Calculated properties

Within vdW-DF-C09, a neutral Rh-on-Y antisite in Y2Rh3Si (P63/mmc) (36-atom cell, from the pure elements) (remark: doubtful: it includes the strain energy of another functional's geometry) is found to have an E_f of 2.0 eV.
A neutral In vacancy (site 1 of 3) in In2GaP3 (Pmm2) (24-atom cell, from the pure elements) was studied in PET-OMat-S (machine-learned potential), where its E_f equals 4.0 eV.
Within optB86b-vdW, a neutral vacancy on the Sn sublattice (site 1 of 3) in Sn3TiS5Se3 (P1) (24-atom supercell, referenced to the pure elements) (remark: doubtful: it includes the strain energy of another functional's geometry) is found to have an E_f of 2.9 eV.
Within PBEsol, a neutral Ge antisite on the Mn site (site 3 of 3) in ZnMn3La2Ge4 (P-4m2) (30-atom supercell, referenced to the pure elements) is found to have an E_f of 0.4 eV.
A neutral vacancy on the Ba sublattice in ZnCaBaTe3 (Cmcm) (36-atom supercell, referenced to the pure elements) was studied in r²SCAN, where its E_f equals 6.1 eV.
Within MACE-MPA-0 (machine-learned potential), a neutral vacancy on the Cr sublattice in Cr2MgTe4 (Fd-3m) (28-atom supercell, referenced to the pure elements) is found to have an E_f of 1.8 eV.
A neutral Rh antisite on the Co site in Al2CoRh (Fm-3m) (32-atom supercell, referenced to the pure elements) was studied in HSE06 (remark: doubtful: it includes the strain energy of another functional's geometry), where its E_f equals -1.9 eV.
Within PBEsol, a neutral Ag antisite on the Na site (site 1 of 2) in AgScNa2F6 (R3) (30-atom supercell, referenced to the pure elements) is found to have an E_f of 4.0 eV.
A neutral Zn vacancy (site 2 of 2) in CdZnSe2 (R3m) (32-atom cell, from the pure elements) was studied in vdW-DF-cx (remark: doubtful: it includes the strain energy of another functional's geometry), where its E_f equals 2.9 eV.
A neutral F vacancy (next to 1 Cu and 1 Ni) in Tl2CuNiF6 (P4/mmm) (30-atom cell, from the pure elements) was studied in vdW-DF2 (remark: not the ground state; doubtful: it includes the strain energy of another functional's geometry), where its E_f equals 3.1 eV.
Within HSE06, a neutral vacancy on the Se sublattice (4-fold site) in HfCu2Tl2Se4 (C2/m) (27-atom supercell, referenced to the pure elements) (remark: doubtful: it includes the strain energy of another functional's geometry) is found to have an E_f of 2.6 eV.
A neutral interstitial C atom in tantalum disilicide (TaSi2) (P3212) (supercell of 27 atoms, under tantalum-rich conditions) was studied in optB88-vdW (remark: doubtful: it includes the strain energy of another functional's geometry), where its E_f equals 3.6 eV.
A neutral Cl antisite on the Os site in a sheet of OsO2Cl2 (20-atom supercell, referenced to the pure elements) was studied in r2SCAN+SOC (remark: doubtful), where its E_f equals 10.2 eV.
Within r²SCAN, a neutral Zn interstitial in Zn3Hg3S4Se2 (Cm) (36-atom supercell, referenced to the pure elements) (remark: doubtful: it includes the strain energy of another functional's geometry) is found to have an E_f of 1.2 eV.
A neutral Sc-on-Pd antisite (site 3 of 5) in ScVPd14 (P4/mmm) (32-atom cell, from the pure elements) was studied in PBEsol, where its E_f equals -2.9 eV.
Within r²SCAN, a neutral vacancy on the Ga sublattice in GaPd2Mg (Fm-3m) (32-atom supercell, referenced to the pure elements) is found to have an E_f of 2.1 eV.
Within PET-OMAD-S (machine-learned potential), a neutral vacancy on the Pt sublattice (site 3 of 4) in Pt4SSe6Te (Cm) (24-atom supercell, referenced to the pure elements) (remark: doubtful: it includes the strain energy of another functional's geometry) is found to have an E_f of 3.1 eV.
A neutral vacancy on the Nb sublattice in CaB2NbO6 (R-3) (40-atom supercell, referenced to the pure elements) was studied in SCAN (remark: doubtful: it includes the strain energy of another functional's geometry), where its E_f equals 5.3 eV.
Within r2SCAN+D3(BJ), a neutral vacancy on the Ga sublattice (next to 2 N and 2 P) in Ga3NP2 (Imm2) (30-atom supercell, referenced to the pure elements) is found to have an E_f of 4.2 eV.
Within MACE-MPA-0 (machine-learned potential), a neutral vacancy on the Cr sublattice in Al2CuCr (P4/mmm) (32-atom supercell, referenced to the pure elements) is found to have an E_f of 0.2 eV.
Within HSE06, a neutral B interstitial in SrCu2Al3 (Cmcm) (24-atom cell, from the pure elements) (remark: doubtful: it includes the strain energy of another functional's geometry) is found to have an E_f of 1.7 eV.
A neutral O interstitial in AgF3 (Im-3) (32-atom cell, F-rich) was studied in HSE06 (remark: doubtful: it includes the strain energy of another functional's geometry), where its E_f equals 1.7 eV.
A neutral vacancy on the In sublattice in Al3InP3As (C2) (48-atom supercell, referenced to the pure elements) was studied in HSE06 (remark: doubtful: it includes the strain energy of another functional's geometry), where its E_f equals 3.9 eV.
Within r2SCAN+rVV10, a neutral Sc antisite on the Al site (6-fold site) in Al5CoSc3 (Amm2) (36-atom supercell, referenced to the pure elements) is found to have an E_f of 0.9 eV.